Simulation summary

## WAgCoCu (F-43m, No. 216)
MGGAC results
remark: doubtful
density of states within about 0.2 eV of the Fermi level: 0.560 states/eV per atom
largest spin moment on one atom: 1.770 μB

## In4AlN4Sb (R3m)
SOGGA results
density of states within about 0.2 eV of the Fermi level: 0.154 states/eV per atom